HBr adsorbed on amorphous Al2O3 with 7.2 F per nm², coverage 0.90 per nm², intact
functional: r²SCAN+rVV10
remark: one small patch, and a learned potential made the glass; the surface is metastable, as it has a lower form; a bond of the surface opens
shortest bond length between an Br atom of the adsorbate and an Al atom of the surface: 2.65 Å
closest H···F hydrogen-bonding contact, adsorbate Br-H as donor: 1.57 Å
maximum adsorption-induced Br–H bond length change: 0.076 Å